Relaxed structures from a DFT study of these cases:
- H2 adsorbed on amorphous Ta2O5 with 4.7 OH per nm², carrying the product of O-H* + Mo(NtBu)2(NMe2)2 → O-Mo(NtBu)2(NMe2)* + HNMe2
- the reaction Mo(NtBu)2(NMe2)* + H2 → MoH(NtBu)2* + HNMe2 on amorphous Ta2O5 with 4.7 OH per nm², carrying the product of O-H* + Mo(NtBu)2(NMe2)2 → O-Mo(NtBu)2(NMe2)* + HNMe2
- the reaction Mo(NtBu)2(NMe2)* + H2 → MoH(NtBu)(NHtBu)(NMe2)* on amorphous Ta2O5 with 4.7 OH per nm², carrying the product of O-H* + Mo(NtBu)2(NMe2)2 → O-Mo(NtBu)2(NMe2)* + HNMe2

They can include metastable forms and reference structures, such as a clean host or a free molecule. Learned potentials proposed many of the starting structures, and made any amorphous part.

A slab (C10H35MoN3O66Ta24), relaxed in r2SCAN+rVV10 with the first 49 atoms held:
139
Lattice="11.1278 0 0 -0.443 11.4116 0 0 0 32.5" pbc="T T F"
H 3.724 9.519 6
H 2.882 7.387 6.176
O 2.842 9.295 6.318
O 2.924 6.495 6.567
H 0.595 9.244 6.573
H 1.854 0.684 7.546
O 0.745 9.534 7.479
H 6.773 5.905 7.679
O 9.882 7.999 7.74
O 7.698 6.181 7.752
O 4.599 10.292 7.785
O 2.536 0.328 8.125
O 4.84 5.154 8.054
Ta 2.679 9.712 8.248
Ta 3.183 6.081 8.387
O 7.596 0.341 8.471
O 9.711 10.951 8.577
H 5.228 4.592 8.747
O 1.61 5.16 8.701
O 10.525 2.332 8.774
O 10.202 5.142 8.752
Ta 9.133 6.652 8.841
O 3.209 7.957 8.753
Ta 5.841 0.005 9.033
O 1.934 2.64 8.963
Ta 10.502 9.309 9.037
O 4.866 1.625 9.154
Ta 9.224 1.087 9.33
Ta 0.372 3.85 9.551
O 7.918 2.576 9.663
O 1.227 9.526 9.707
Ta 3.028 1.444 9.814
O 8.508 8.423 9.819
O 3.427 10.754 9.916
O -0.254 7.551 10.128
O 3.652 5.792 10.381
O 8.093 5.994 10.474
O 5.946 4.169 10.618
O 5.814 10.594 10.649
Ta 7.89 4.029 10.814
O 9.86 3.814 10.904
O 9.649 0.663 11.041
O 5.704 8.032 10.97
O 10.435 9.963 11.014
O 1.763 1.004 11.234
O 3.557 2.826 11.165
O 1.224 3.877 11.188
Ta 7.494 7.897 11.373
O 2.809 8.551 11.393
Ta 0.817 8.417 11.545
Ta 4.326 4.611 11.553
Ta 4.375 9.52 11.608
Ta -0.205 11.399 12.215
O 1.231 6.731 12.372
O 7.715 9.406 12.469
O 3.762 11.219 12.505
O -0.046 2.025 12.552
O 8.004 3.516 12.586
Ta 1.943 2.719 12.713
O 10.237 8.097 12.744
O 1.004 9.983 12.716
O 2.919 4.606 12.95
O 5.381 5.499 12.898
Ta 10.043 3.591 12.966
O 9.955 5.436 12.999
O 7.705 6.835 13.006
O 4.829 9.024 13.342
O 3.551 2.303 13.709
O 9.706 11.103 13.697
O 1.621 0.874 13.761
O 0.778 3.927 13.81
Ta 1.729 5.842 14.016
Ta 3.467 0.379 14.076
Ta 9.662 7.012 14.097
O 2.983 7.259 14.195
Ta 8.199 10.158 14.164
O 6.713 11.315 14.237
Ta 6.488 5.96 14.335
O 9.408 3.151 14.734
O 0.17 6.629 14.945
O 8.666 8.486 14.975
O 2.881 10.095 15.025
Ta 3.978 8.552 15.127
O 8.342 5.696 15.157
O 6.292 4.334 15.328
O 5.635 7.257 15.253
O 4.819 0.808 15.456
O 2.462 5.17 15.712
H 3.126 4.479 15.785
Ta 8.065 3.781 15.877
Ta 6.522 0.364 16.051
O 5.393 9.725 16.129
O 7.345 2.046 16.232
O 7.99 10.748 16.178
H 6.036 9.134 16.541
H 3.025 6.895 16.776
O 3.379 7.801 16.785
H 8.362 10.254 16.914
H 7.443 7.867 17.405
H 4.801 3.746 17.529
O 8.742 4.156 17.549
H 4.749 5.505 17.741
O 6.321 0.188 17.975
H 9.804 8.4 17.968
H 3.369 4.514 18.245
C 4.459 4.549 18.185
H 5.329 10.901 18.339
C 7.122 8.156 18.412
H 6.864 9.22 18.428
H 6.234 7.577 18.669
C 9.5 8.692 18.975
H 9.291 9.766 18.994
Mo 8.201 4.797 19.314
N 8.588 6.502 19.408
C 8.257 7.904 19.409
H 5.11 2.231 19.523
N 6.499 4.473 19.466
C 5.066 4.396 19.582
H 10.335 8.498 19.65
H 4.789 6.491 20.073
H 3.628 2.91 20.226
C 4.712 3.022 20.162
C 4.568 5.513 20.503
H 7.863 2.209 20.637
H 3.487 5.434 20.633
N 9.133 3.881 20.754
C 7.824 8.313 20.819
H 7.582 9.378 20.848
H 10.533 5.39 21.147
H 6.945 7.743 21.123
H 5.135 2.911 21.163
H 9.458 1.891 21.336
C 8.64 2.62 21.28
H 5.047 5.443 21.482
H 8.627 8.119 21.533
H -0.076 3.753 21.596
C 10.199 4.442 21.563
H 8.23 2.748 22.291
H 9.861 4.605 22.596

A slab (C10H37MoN3O66Ta24), relaxed in r2SCAN+rVV10 with the first 49 atoms held:
141
Lattice="11.1278 0 0 -0.443 11.4116 0 0 0 32.5" pbc="T T F"
H 3.724 9.519 6
H 2.882 7.387 6.176
O 2.842 9.295 6.318
O 2.924 6.495 6.567
H 0.595 9.244 6.573
H 1.854 0.684 7.546
O 0.745 9.534 7.479
H 6.773 5.905 7.679
O 9.882 7.999 7.74
O 7.698 6.181 7.752
O 4.599 10.292 7.785
O 2.536 0.328 8.125
O 4.84 5.154 8.054
Ta 2.679 9.712 8.248
Ta 3.183 6.081 8.387
O 7.596 0.341 8.471
O 9.711 10.951 8.577
H 5.228 4.592 8.747
O 1.61 5.16 8.701
O 10.525 2.332 8.774
O 10.202 5.142 8.752
Ta 9.133 6.652 8.841
O 3.209 7.957 8.753
Ta 5.841 0.005 9.033
O 1.934 2.64 8.963
Ta 10.502 9.309 9.037
O 4.866 1.625 9.154
Ta 9.224 1.087 9.33
Ta 0.372 3.85 9.551
O 7.918 2.576 9.663
O 1.227 9.526 9.707
Ta 3.028 1.444 9.814
O 8.508 8.423 9.819
O 3.427 10.754 9.916
O -0.254 7.551 10.128
O 3.652 5.792 10.381
O 8.093 5.994 10.474
O 5.946 4.169 10.618
O 5.814 10.594 10.649
Ta 7.89 4.029 10.814
O 9.86 3.814 10.904
O 9.649 0.663 11.041
O 5.704 8.032 10.97
O 10.435 9.963 11.014
O 1.763 1.004 11.234
O 3.557 2.826 11.165
O 1.224 3.877 11.188
Ta 7.494 7.897 11.373
O 2.809 8.551 11.393
Ta 0.809 8.435 11.543
Ta 4.329 4.614 11.552
Ta 4.38 9.508 11.611
Ta 0.23 0.001 12.214
O 1.22 6.765 12.407
O 7.709 9.414 12.453
O 3.753 11.195 12.505
O -0.047 2.038 12.556
O 8.008 3.509 12.59
Ta 1.95 2.716 12.717
O 10.203 8.103 12.716
O 0.996 9.991 12.72
O 5.367 5.536 12.88
Ta 10.034 3.595 12.988
O 2.927 4.587 12.959
O 9.957 5.435 12.988
O 7.691 6.832 12.997
O 4.823 8.997 13.346
O 3.559 2.26 13.682
O 9.697 11.117 13.689
O 1.6 0.871 13.769
O 0.795 3.928 13.843
Ta 1.744 5.838 14.005
Ta 3.442 0.345 14.07
Ta 9.65 7.019 14.081
Ta 8.196 10.153 14.149
O 3.091 7.131 14.205
O 6.677 11.269 14.22
Ta 6.475 5.974 14.328
O 9.415 3.19 14.77
O 0.148 6.665 14.909
O 8.649 8.49 14.964
O 2.875 10.039 15.002
O 8.317 5.694 15.142
Ta 3.991 8.518 15.144
O 6.257 4.32 15.265
O 5.67 7.266 15.298
O 4.794 0.75 15.449
O 2.307 5.315 15.838
Ta 7.999 3.787 15.865
Ta 6.512 0.338 16.03
O 7.317 2.026 16.169
O 5.386 9.688 16.168
O 7.991 10.764 16.152
H 1.767 4.707 16.35
H 6.062 9.098 16.525
H 2.914 6.87 16.704
O 3.31 7.765 16.757
H 4.263 3.858 16.865
H 8.365 10.283 16.895
H 4.687 2.26 17.505
O 8.483 4.195 17.599
H 7.754 8.087 17.594
H 3.033 2.856 17.657
C 4.087 3.151 17.674
O 6.359 0.176 17.964
H 5.441 10.838 18.331
H 3.763 5.76 18.547
H 5.434 7.498 18.478
C 7.995 8.485 18.585
H 7.704 9.54 18.646
H 9.074 8.403 18.723
C 4.425 3.755 19.038
N 5.829 4.093 19.045
Mo 7.481 4.61 19.242
H 2.514 4.73 19.264
C 3.573 4.996 19.3
C 5.738 7.847 19.467
N 7.647 6.322 19.572
H 5.443 8.895 19.573
C 7.244 7.701 19.67
H 4.792 1.816 19.931
H 7.342 1.852 20.117
C 4.197 2.707 20.137
H 3.143 2.425 20.165
H 5.195 7.268 20.213
H 3.789 5.411 20.286
N 8.22 3.656 20.765
C 7.852 2.267 20.987
H 4.479 3.105 21.113
C 7.65 8.212 21.057
H 8.753 1.669 21.169
H 8.725 8.104 21.205
H 7.389 9.268 21.158
H 9.185 5.268 21.687
H 7.131 7.648 21.834
H 7.195 2.169 21.862
C 8.959 4.221 21.876
H 9.9 3.677 22.02
H 5.95 5.085 22.122
H 8.383 4.143 22.808
H 5.685 5.186 22.811

A slab (C10H37MoN3O66Ta24), relaxed in r2SCAN+rVV10 with the first 49 atoms held:
141
Lattice="11.1278 0 0 -0.443 11.4116 0 0 0 32.5" pbc="T T F"
H 3.724 9.519 6
H 2.882 7.387 6.176
O 2.842 9.295 6.318
O 2.924 6.495 6.567
H 0.595 9.244 6.573
H 1.854 0.684 7.546
O 0.745 9.534 7.479
H 6.773 5.905 7.679
O 9.882 7.999 7.74
O 7.698 6.181 7.752
O 4.599 10.292 7.785
O 2.536 0.328 8.125
O 4.84 5.154 8.054
Ta 2.679 9.712 8.248
Ta 3.183 6.081 8.387
O 7.596 0.341 8.471
O 9.711 10.951 8.577
H 5.228 4.592 8.747
O 1.61 5.16 8.701
O 10.525 2.332 8.774
O 10.202 5.142 8.752
Ta 9.133 6.652 8.841
O 3.209 7.957 8.753
Ta 5.841 0.005 9.033
O 1.934 2.64 8.963
Ta 10.502 9.309 9.037
O 4.866 1.625 9.154
Ta 9.224 1.087 9.33
Ta 0.372 3.85 9.551
O 7.918 2.576 9.663
O 1.227 9.526 9.707
Ta 3.028 1.444 9.814
O 8.508 8.423 9.819
O 3.427 10.754 9.916
O -0.254 7.551 10.128
O 3.652 5.792 10.381
O 8.093 5.994 10.474
O 5.946 4.169 10.618
O 5.814 10.594 10.649
Ta 7.89 4.029 10.814
O 9.86 3.814 10.904
O 9.649 0.663 11.041
O 5.704 8.032 10.97
O 10.435 9.963 11.014
O 1.763 1.004 11.234
O 3.557 2.826 11.165
O 1.224 3.877 11.188
Ta 7.494 7.897 11.373
O 2.809 8.551 11.393
Ta 0.816 8.418 11.545
Ta 4.326 4.613 11.553
Ta 4.376 9.519 11.607
Ta -0.201 11.402 12.212
O 1.225 6.735 12.378
O 7.719 9.413 12.453
O 3.767 11.222 12.501
O -0.05 2.028 12.558
O 8.003 3.507 12.586
Ta 1.941 2.722 12.715
O 10.228 8.099 12.742
O 1.003 9.983 12.716
O 5.374 5.514 12.893
Ta 10.034 3.589 12.98
O 2.919 4.608 12.954
O 9.943 5.435 13
O 7.694 6.84 13.007
O 4.828 9.023 13.342
O 3.553 2.309 13.714
O 9.717 11.108 13.695
O 1.627 0.877 13.756
O 0.776 3.931 13.811
Ta 1.73 5.843 14.019
Ta 3.476 0.386 14.072
Ta 9.656 7.011 14.095
Ta 8.21 10.157 14.148
O 2.997 7.247 14.192
O 6.715 11.303 14.224
Ta 6.475 5.973 14.336
O 9.407 3.182 14.759
O 0.164 6.637 14.94
O 8.651 8.485 14.966
O 2.879 10.099 15.016
Ta 3.97 8.557 15.128
O 8.321 5.702 15.158
O 6.268 4.331 15.303
O 5.62 7.251 15.28
O 4.834 0.786 15.451
O 2.416 5.19 15.739
Ta 8.029 3.793 15.883
H 3.051 4.481 15.877
Ta 6.544 0.348 16.041
O 5.416 9.699 16.128
O 7.34 2.041 16.212
O 8.016 10.761 16.152
H 6.087 9.092 16.465
H 2.94 6.949 16.786
O 3.314 7.845 16.777
H 4.645 3.337 16.861
H 8.378 10.267 16.893
O 8.591 4.192 17.595
H 7.81 8.057 17.627
H 3.124 2.894 17.678
C 4.208 2.971 17.794
H 4.395 5.752 17.846
O 6.391 0.134 17.966
H 4.611 1.977 17.983
H 5.511 10.767 18.322
H 2.861 5.211 18.547
H 9.309 8.186 18.55
C 8.238 8.397 18.575
C 3.936 5.291 18.721
H 8.088 9.477 18.687
H 5.592 7.75 18.834
C 4.54 3.91 18.958
N 5.977 4.013 19.054
Mo 7.619 4.564 19.259
H 4.108 5.94 19.58
N 7.78 6.272 19.598
C 7.564 7.685 19.754
C 6.072 8.02 19.776
H 5.937 9.091 19.95
H 2.936 3.212 20.226
C 4.022 3.312 20.271
H 7.235 1.849 20.351
H 4.457 2.324 20.436
H 5.572 7.481 20.583
N 8.356 3.58 20.765
C 7.868 2.261 21.135
H 4.281 3.955 21.113
H 9.287 7.88 21.057
C 8.222 8.116 21.071
H 8.105 9.192 21.216
H 8.715 1.581 21.285
H 9.588 5.127 21.463
C 9.271 4.126 21.749
H 10.16 3.49 21.832
H 7.759 7.598 21.912
H 7.299 2.304 22.074
H 6.362 5.142 22.323
H 8.799 4.172 22.74
H 6.114 5.23 23.019

A slab (C10H35MoN3O66Ta24), relaxed in r2SCAN+rVV10 with the first 49 atoms held:
139
Lattice="11.1278 0 0 -0.443 11.4116 0 0 0 32.5" pbc="T T F"
H 3.724 9.519 6
H 2.882 7.387 6.176
O 2.842 9.295 6.318
O 2.924 6.495 6.567
H 0.595 9.244 6.573
H 1.854 0.684 7.546
O 0.745 9.534 7.479
H 6.773 5.905 7.679
O 9.882 7.999 7.74
O 7.698 6.181 7.752
O 4.599 10.292 7.785
O 2.536 0.328 8.125
O 4.84 5.154 8.054
Ta 2.679 9.712 8.248
Ta 3.183 6.081 8.387
O 7.596 0.341 8.471
O 9.711 10.951 8.577
H 5.228 4.592 8.747
O 1.61 5.16 8.701
O 10.525 2.332 8.774
O 10.202 5.142 8.752
Ta 9.133 6.652 8.841
O 3.209 7.957 8.753
Ta 5.841 0.005 9.033
O 1.934 2.64 8.963
Ta 10.502 9.309 9.037
O 4.866 1.625 9.154
Ta 9.224 1.087 9.33
Ta 0.372 3.85 9.551
O 7.918 2.576 9.663
O 1.227 9.526 9.707
Ta 3.028 1.444 9.814
O 8.508 8.423 9.819
O 3.427 10.754 9.916
O -0.254 7.551 10.128
O 3.652 5.792 10.381
O 8.093 5.994 10.474
O 5.946 4.169 10.618
O 5.814 10.594 10.649
Ta 7.89 4.029 10.814
O 9.86 3.814 10.904
O 9.649 0.663 11.041
O 5.704 8.032 10.97
O 10.435 9.963 11.014
O 1.763 1.004 11.234
O 3.557 2.826 11.165
O 1.224 3.877 11.188
Ta 7.494 7.897 11.373
O 2.809 8.551 11.393
Ta 0.806 8.428 11.547
Ta 4.329 4.612 11.554
Ta 4.376 9.512 11.609
Ta -0.209 11.405 12.216
O 1.218 6.772 12.425
O 7.698 9.414 12.465
O 3.759 11.197 12.521
O -0.041 2.03 12.554
O 8.008 3.514 12.586
Ta 1.951 2.712 12.713
O 10.187 8.1 12.698
O 0.989 9.98 12.727
O 5.378 5.488 12.904
Ta 10.044 3.596 12.97
O 2.924 4.59 12.962
O 9.968 5.434 12.984
O 7.685 6.828 12.996
O 4.825 8.997 13.341
O 3.567 2.273 13.681
O 9.7 11.114 13.695
O 1.619 0.864 13.758
O 0.791 3.922 13.834
Ta 1.749 5.834 14.024
Ta 3.462 0.365 14.088
Ta 9.646 7.021 14.074
O 3.103 7.119 14.221
Ta 8.194 10.159 14.155
O 6.703 11.308 14.249
Ta 6.486 5.95 14.343
O 9.406 3.154 14.74
O 0.141 6.677 14.912
O 8.659 8.494 14.97
O 2.894 10.051 15.016
O 8.347 5.684 15.127
Ta 4.008 8.524 15.137
O 5.686 7.27 15.275
O 6.29 4.34 15.356
O 4.813 0.781 15.472
Ta 8.06 3.782 15.886
O 2.234 5.298 15.861
H 2.058 2.705 15.978
Ta 6.527 0.362 16.065
O 5.415 9.692 16.134
O 7.997 10.757 16.176
H 0.641 1.704 16.345
O 7.353 2.042 16.25
H 1.609 4.819 16.43
H 6.106 9.093 16.443
C 1.625 2.014 16.701
H 3.028 6.853 16.734
H 2.268 1.129 16.771
O 3.359 7.773 16.768
H 8.38 10.293 16.923
H 0.967 6.63 17.389
O 8.71 4.232 17.549
H 0.108 8.123 17.734
H 3.25 3.968 17.764
O 6.344 0.143 17.975
N 0.579 3.767 18.004
C 1.535 2.669 18.085
C 0.52 7.213 18.186
H 5.465 10.789 18.356
H 3.636 2.424 18.534
C 2.902 3.233 18.491
Mo 10.279 4.556 18.686
H 0.096 1.228 18.82
N 10.591 6.464 18.846
H 1.298 7.51 18.899
C 1.067 1.636 19.109
H 1.788 0.818 19.17
H 9.477 8.156 19.384
H 2.84 3.706 19.474
C 9.902 7.258 19.848
H 0.97 2.095 20.093
N 9.866 3.941 20.256
H 9.092 6.695 20.307
H 8.299 1.818 20.6
H 10.597 7.585 20.634
H 9.965 1.322 20.937
C 9.119 1.894 21.316
H 7.476 4.101 21.397
C 9.511 3.361 21.525
H 0.437 2.925 22.086
C 8.318 4.143 22.089
H 8.589 5.188 22.247
H 8.798 1.456 22.264
C 10.706 3.473 22.476
H -0.135 4.518 22.603
H 8.006 3.718 23.045
H 10.446 3.06 23.453

A slab (C8H30MoN2O66Ta24), relaxed in r2SCAN+rVV10 with the first 49 atoms held:
131
Lattice="11.1278 0 0 -0.443 11.4116 0 0 0 32.5" pbc="T T F"
H 3.724 9.519 6
H 2.882 7.387 6.176
O 2.842 9.295 6.318
O 2.924 6.495 6.567
H 0.595 9.244 6.573
H 1.854 0.684 7.546
O 0.745 9.534 7.479
H 6.773 5.905 7.679
O 9.882 7.999 7.74
O 7.698 6.181 7.752
O 4.599 10.292 7.785
O 2.536 0.328 8.125
O 4.84 5.154 8.054
Ta 2.679 9.712 8.248
Ta 3.183 6.081 8.387
O 7.596 0.341 8.471
O 9.711 10.951 8.577
H 5.228 4.592 8.747
O 1.61 5.16 8.701
O 10.525 2.332 8.774
O 10.202 5.142 8.752
Ta 9.133 6.652 8.841
O 3.209 7.957 8.753
Ta 5.841 0.005 9.033
O 1.934 2.64 8.963
Ta 10.502 9.309 9.037
O 4.866 1.625 9.154
Ta 9.224 1.087 9.33
Ta 0.372 3.85 9.551
O 7.918 2.576 9.663
O 1.227 9.526 9.707
Ta 3.028 1.444 9.814
O 8.508 8.423 9.819
O 3.427 10.754 9.916
O -0.254 7.551 10.128
O 3.652 5.792 10.381
O 8.093 5.994 10.474
O 5.946 4.169 10.618
O 5.814 10.594 10.649
Ta 7.89 4.029 10.814
O 9.86 3.814 10.904
O 9.649 0.663 11.041
O 5.704 8.032 10.97
O 10.435 9.963 11.014
O 1.763 1.004 11.234
O 3.557 2.826 11.165
O 1.224 3.877 11.188
Ta 7.494 7.897 11.373
O 2.809 8.551 11.393
Ta 0.807 8.426 11.548
Ta 4.327 4.611 11.555
Ta 4.376 9.511 11.611
Ta -0.206 11.405 12.215
O 1.218 6.773 12.432
O 7.697 9.414 12.466
O 3.76 11.201 12.52
O -0.041 2.03 12.554
O 8.009 3.513 12.585
Ta 1.952 2.713 12.714
O 10.184 8.099 12.698
O 0.989 9.976 12.727
O 5.378 5.487 12.906
Ta 10.046 3.596 12.964
O 2.923 4.594 12.963
O 9.963 5.434 12.99
O 7.683 6.826 12.999
O 4.82 8.995 13.342
O 1.622 0.861 13.746
O 3.564 2.278 13.686
O 9.707 11.111 13.697
O 0.789 3.921 13.834
Ta 1.751 5.836 14.032
Ta 3.465 0.368 14.087
Ta 9.648 7.024 14.078
O 3.109 7.113 14.23
Ta 8.2 10.159 14.155
Ta 6.486 5.95 14.344
O 6.717 11.321 14.25
O 9.4 3.145 14.733
O 0.144 6.684 14.911
O 8.653 8.494 14.969
O 2.907 10.058 15.014
O 8.347 5.682 15.137
Ta 4.01 8.522 15.148
O 6.301 4.327 15.343
O 5.682 7.263 15.283
O 4.835 0.788 15.457
Ta 8.069 3.784 15.88
O 2.212 5.293 15.876
H 1.948 2.567 16.01
Ta 6.537 0.364 16.064
O 5.429 9.694 16.128
O 8.007 10.755 16.18
O 7.369 2.047 16.272
H 0.757 1.3 16.364
H 1.569 4.846 16.439
H 6.119 9.096 16.442
H 2.484 0.985 16.634
C 1.698 1.748 16.686
H 2.944 6.901 16.772
O 3.331 7.797 16.769
H 8.392 10.271 16.915
O 8.772 4.222 17.549
H 3.079 3.831 17.84
O 6.326 0.154 17.974
C 1.615 2.245 18.132
N 0.518 3.188 18.222
H 3.751 2.304 18.423
H 5.47 10.798 18.374
C 2.904 2.988 18.509
H 0.508 0.501 18.756
Mo 10.101 3.703 18.865
H 2.25 0.398 19.051
C 1.386 1.065 19.072
H 8.62 0.194 19.216
H 2.845 3.354 19.535
N 9.475 2.583 20.016
H 10.648 4.9 19.956
H 1.231 1.412 20.095
H 6.914 1.829 20.078
H 9.684 11.326 20.13
C 9.076 0.188 20.207
H 8.125 10.849 20.815
C 8.914 1.561 20.865
C 7.424 1.877 21.041
H 7.295 2.874 21.464
H 6.966 1.15 21.715
H 10.704 1.393 22.078
C 9.643 1.606 22.211
H 9.541 2.591 22.667
H 9.217 0.86 22.885

A slab (C10H37MoN3O66Ta24), relaxed in r2SCAN+rVV10 with the first 49 atoms held:
141
Lattice="11.1278 0 0 -0.443 11.4116 0 0 0 32.5" pbc="T T F"
H 3.724 9.519 6
H 2.882 7.387 6.176
O 2.842 9.295 6.318
O 2.924 6.495 6.567
H 0.595 9.244 6.573
H 1.854 0.684 7.546
O 0.745 9.534 7.479
H 6.773 5.905 7.679
O 9.882 7.999 7.74
O 7.698 6.181 7.752
O 4.599 10.292 7.785
O 2.536 0.328 8.125
O 4.84 5.154 8.054
Ta 2.679 9.712 8.248
Ta 3.183 6.081 8.387
O 7.596 0.341 8.471
O 9.711 10.951 8.577
H 5.228 4.592 8.747
O 1.61 5.16 8.701
O 10.525 2.332 8.774
O 10.202 5.142 8.752
Ta 9.133 6.652 8.841
O 3.209 7.957 8.753
Ta 5.841 0.005 9.033
O 1.934 2.64 8.963
Ta 10.502 9.309 9.037
O 4.866 1.625 9.154
Ta 9.224 1.087 9.33
Ta 0.372 3.85 9.551
O 7.918 2.576 9.663
O 1.227 9.526 9.707
Ta 3.028 1.444 9.814
O 8.508 8.423 9.819
O 3.427 10.754 9.916
O -0.254 7.551 10.128
O 3.652 5.792 10.381
O 8.093 5.994 10.474
O 5.946 4.169 10.618
O 5.814 10.594 10.649
Ta 7.89 4.029 10.814
O 9.86 3.814 10.904
O 9.649 0.663 11.041
O 5.704 8.032 10.97
O 10.435 9.963 11.014
O 1.763 1.004 11.234
O 3.557 2.826 11.165
O 1.224 3.877 11.188
Ta 7.494 7.897 11.373
O 2.809 8.551 11.393
Ta 0.817 8.42 11.543
Ta 4.328 4.61 11.551
Ta 4.374 9.524 11.606
Ta -0.202 11.402 12.214
O 1.229 6.724 12.36
O 7.724 9.41 12.459
O 3.756 11.227 12.503
O -0.052 2.029 12.558
O 8.003 3.513 12.588
Ta 1.938 2.724 12.712
O 1.005 9.986 12.714
O 10.246 8.099 12.75
O 2.918 4.611 12.943
O 5.383 5.488 12.903
Ta 10.035 3.592 12.982
O 9.96 5.437 12.985
O 7.703 6.837 13.003
O 4.824 9.041 13.343
O 3.55 2.316 13.713
O 9.719 11.105 13.704
O 1.625 0.88 13.755
O 0.783 3.927 13.822
Ta 1.741 5.854 14
Ta 3.476 0.397 14.077
Ta 9.666 7.003 14.095
O 2.966 7.294 14.171
Ta 8.214 10.147 14.156
O 6.733 11.305 14.236
Ta 6.483 5.968 14.34
O 9.408 3.185 14.756
O 0.173 6.607 14.949
O 8.673 8.476 14.969
O 2.875 10.12 15.049
O 8.338 5.697 15.139
Ta 3.965 8.572 15.126
O 5.626 7.276 15.234
O 4.855 0.81 15.432
O 6.271 4.361 15.365
H 3.186 4.5 15.745
O 2.529 5.201 15.692
Ta 8.041 3.8 15.903
Ta 6.547 0.358 16.054
H 10.801 1.21 16.142
H 1.747 2.635 16.09
O 5.401 9.716 16.133
O 7.376 2.038 16.227
O 7.985 10.713 16.174
H 6.07 9.106 16.465
H 3.081 6.853 16.724
H 2.734 1.31 16.78
O 3.36 7.786 16.761
H 0.173 11.263 16.777
H 8.375 10.245 16.915
C 2.098 2.17 17.011
C 0.039 0.738 17.055
H 2.706 2.893 17.561
O 8.607 4.245 17.59
H 10.308 0.439 17.658
H 1.183 5.469 17.675
C 0.909 1.71 17.857
O 6.35 0.176 17.965
N 0.105 2.864 18.181
H 0.818 7.122 18.183
H 5.475 10.836 18.377
C 0.995 6.101 18.541
H 2.039 0.19 18.895
Mo 10.073 3.959 18.884
C 1.41 1.048 19.143
H 1.893 6.12 19.173
N -0.155 5.627 19.298
H 0.572 0.702 19.749
H 1.999 1.753 19.732
H 7.858 1.164 19.954
H 9.545 0.664 20.128
H 10.503 7.475 20.17
N 9.363 3.342 20.356
C 10.71 6.441 20.47
C 8.673 1.037 20.668
H 1.611 4.101 20.903
H 9.852 6.058 21.019
H 0.456 6.457 21.135
H 8.378 0.291 21.41
C 9.007 2.365 21.356
H 6.945 3.028 21.416
H 2.157 4.22 21.395
H -0.059 1.852 21.781
C 7.776 2.886 22.107
C 10.185 2.197 22.319
H 7.998 3.842 22.584
H 10.424 3.148 22.797
H 7.474 2.173 22.877
H 9.938 1.468 23.094
